Within r2SCAN, ScIn2O2 (R-3m, #166) is found to have a mean atomic volume of 17.0 Å^3/atom.

Within r2SCAN, the (110) surface of KBaSnTaO6 (F-43m) is found to have an ionization potential (IP) of 6.34 eV.

Within r2SCAN, the (011) facet of Ga2Ge2O7 (P21/c, #14) is found to have a specific surface energy of 1.22 J/m².

H_i in NbGeSb (P4/nmm, #129) was studied in r2SCAN, where its interstitial hydrogen binding energy equals -1.20 eV, its ΔV_rel(H_i) equals 4.2 Å3 and its H-induced change in net cell magnetic moment (one atom added) equals 0.00 μB.

SnIr2TeSe2 (P21, #4) was studied in r2SCAN+rVV10, where its net spin moment equals 0.00 μB per atom.

Ba11Au12As12 (P63/mcm, #193) (non-spin-polarized) was studied in r2SCAN, where its mean atomic volume equals 28.2 Å^3/atom.

Within PBEsol, at the ground state's structure, Sr3AlHO4 (I4/mcm, #140) is found to have a predicted Ce³⁺ 5d level position below the host CBM of 1.12 eV.

Ag2CdSiO4 (Pmn21) was studied in r2SCAN+rVV10, where its mean atomic volume equals 13.8 Å^3/atom.

The (0001) surface of LiRh7O12 (R3) (slab: large) was studied in RPBE, where its energy of adsorption of OH (GGA-RPBE) equals 0.53 eV, its energy of adsorption of OOH (GGA-RPBE) equals 3.49 eV and its DFT-RPBE adsorption energy of OH relative to that of OOH equals -2.96 eV.

The (111) facet of TaNi (Pmma, #51) was studied in r2SCAN, where its specific surface energy equals 2.46 J/m².

Cs2Zn2ZrSe4S (C2/m, #12) was studied in HSE06, where its calculated VBM–CBM gap equals 1.42 eV.

Within r2SCAN, the (001) facet of LiHgSi3B3O12 (P-1, #2) (on: cation) is found to have an Ead of NH3 on a metal(loid) cation of -1.40 eV.

Within HSE06, La2Si2O7 (P21/c, #14) is found to have an enthalpy of formation of -3.35 eV atom⁻¹.

Within QSGW, rhombohedral SnTe is found to have a calculated VBM–CBM gap of 0.45 eV. Experiment gives SnTe (NaCl type, Fm-3m) a band gap of 0.3 eV.

Within r2SCAN, the (0001) facet of TlBa4InTa2O12 (R-3, #148) (remark: may be polar) is found to have a specific surface energy of 1.39 J/m².

Within r2SCAN+rVV10, the (210) facet of PbSn3Te4 (Pm-3m, #221) is found to have a specific surface energy of 0.40 J/m².

LuCuHfS4 (P4122) was studied in r2SCAN, where its ρ equals 6.19 g/cm³, its energy relative to the most stable decomposition products equals -20 meV/atom and its atomisation energy per atom equals 5.46 eV atom⁻¹.

Within r2SCAN+U, Sr2Fe2GeO7 (P21, #4) is found to have a max. atomic moment of 3.73 μB, a magnetic polarization J of 0.00 T and an E(lowest non-FM order) − E(FM) of -131 meV per magnetic atom.

Ni4AlCrTi9O25 (P21, #4) was studied in r2SCAN+U, where its bulk modulus K equals 184 GPa.

Within r2SCAN, BaCdO2 (Pnma) is found to have a net spin moment of 0.00 μB per atom.

The (001) facet of ThScBi (I4/mmm, #139) was studied in r2SCAN+rVV10, where its work function equals 2.96 eV.

Be3BPON4 (P21, #4) was studied in HSE06, where its calculated Eg^dir equals 7.28 eV.

Within r2SCAN, Y2AlCr2F15 (R-3c, #167) is found to have a mean atomic volume of 13.8 Å^3/atom.

Ti5TaW3 (P31m) was studied in r2SCAN, where its max. atomic moment equals 0.43 μB, its magnetic polarization J equals 0.00 T, its abs((N_↑ − N_↓)/(N_↑ + N_↓)) at EF equals 0.00 % and its E(lowest non-FM order) − E(FM) equals -8 meV per magnetic atom.

Bi2CoIrSe2 (P212121, #19) was studied in r2SCAN+rVV10, where its net spin moment equals 0.00 μB per atom.

YCuO2 (P21/m, #11) (non-spin-polarized) was studied in r2SCAN+U, where its mean atomic volume equals 15.8 Å^3/atom.

NaCu2O4 (I41/a) was studied in r2SCAN+U+rVV10, where its mean atomic volume equals 10.9 Å^3/atom.

Ta3GaC2 (P63/mmc, #194) was studied in r2SCAN, where its mean atomic volume equals 13.1 Å^3/atom.

Within r2SCAN, against HSE06's band edges, interstitial H in zinc-blende ZnS (F-43m) is found to have a donor ionization energy ΔED from the conduction band edge of 1.21 eV, a depth ΔE of the deepest defect level from the closer of Ec and Ev of 1.21 eV, an acceptor level above the VBM of 2.16 eV and a formation energy of H_i⁺ at the VBM of 0.44 eV.

Within r2SCAN, Ru3Zn (P-3m1) is found to have a ρ of 11.26 g/cm³, an atomisation energy per atom of 5.10 eV atom⁻¹ and a total density of states (TDOS) at EF of 0.761 per eV per atom.

Within r2SCAN, PaOTe (P4/nmm) is found to have a ρ of 8.90 g/cm³, an atomisation energy per atom of 6.33 eV atom⁻¹ and a total density of states (TDOS) at EF of 0.355 per eV per atom.

Within r2SCAN+rVV10, Hg2Mo3I7Br (P-1) is found to have a calculated VBM–CBM gap of 1.77 eV.